According to r²SCAN, intermetallic EuCuIn₄ (Cmcm) has a width of the hyperbolic frequency range of 0.00 eV and an interband ε2 averaged over 800–2500 nm of 59.

At the r²SCAN level, scheelite-type AgTcO₄ shows an elastic shear modulus of 13.5 GPa, an E of 37.2 GPa, a lateral contraction ratio ν of 0.38, a density of 5.52 g/cc, a bulk modulus (K) of 49.7 GPa and a universal elastic anisotropy (AU) of 0.22.

At the r²SCAN level, the hafnium titanium antimonide Hf₃Ti₂Sb₃ (P6₃/mcm) shows an interband ε2 averaged over 800–2500 nm of 34.

According to r2SCAN+U, the nickel gallium rhodium oxide NiGaRhO₄ (P4₁22) has an electron effective mass in the ab plane of 0.57 mₑ and an electron effective mass along c of 2.4 mₑ.